1. Ni5Pt (P4/mmm): DFT (r2SCAN) bulk elastic modulus 222 GPa
2. Er$_{3}$Ir$_{3}$Ga$_{8}$ (Immm): DFT (r2SCAN) bulk elastic modulus 113 GPa
3. VMoIrSi (F-43m): DFT (r2SCAN) bulk elastic modulus 273 GPa
4. Sr$_{5}$Ni$_{2}$Bi (I4/mcm): DFT (r2SCAN) bulk elastic modulus 28 GPa
5. C$_{10}$H$_{10}$Br$_{2}$Cu$_{2}$N$_{2}$ (P$\bar{1}$): r2SCAN+rVV10 bulk elastic modulus 18 GPa
6. Y3Mg3IrCuAl (P-6): DFT (r2SCAN) bulk elastic modulus 66 GPa
7. La$_{2}$Cu$_{2}$Ag (Cmmm): DFT (r2SCAN) bulk elastic modulus 58 GPa
8. Ag3GeSe2S2 (C2): DFT (r2SCAN) bulk elastic modulus 57 GPa
9. La$_{2}$Rh$_{4}$CuP$_{3}$ (P$\bar{4}$m2): DFT (r2SCAN) bulk elastic modulus 162 GPa
10. YMg2Si2 (I4/mmm): DFT (r2SCAN) bulk elastic modulus 73 GPa
11. V$_{3}$S$_{2}$ (I4/mmm): r2SCAN+rVV10 bulk elastic modulus 63 GPa
12. HfTa$_{2}$Ga$_{4}$ (I4/mmm): DFT (r2SCAN) bulk elastic modulus 155 GPa
13. GdPtSn (P$\bar{6}$2m): DFT (r2SCAN) bulk elastic modulus 116 GPa
14. BaLaCuS3 (Cmcm): r2SCAN+rVV10 bulk elastic modulus 54 GPa
15. ordered Sr$_{0.8}$Ca$_{0.2}$Au (P4/mmm): DFT (r2SCAN) bulk elastic modulus 46 GPa
16. Ir$_{3}$Si$_{2}$ (P$\bar{3}$m1): DFT (r2SCAN) bulk elastic modulus 264 GPa